Computed values

CuSi (Immm) / PBEsol / G: 54 GPa / tensile modulus: 143 GPa
CoAl7Si8O28 (P1) / r²SCAN / G: 85 GPa / tensile modulus: 212 GPa
Fe13Si2 (P-1) / r²SCAN / G: 75 GPa / tensile modulus: 195 GPa
LiBiGe3Te5 (R3m) / r²SCAN / G: 12 GPa / tensile modulus: 32 GPa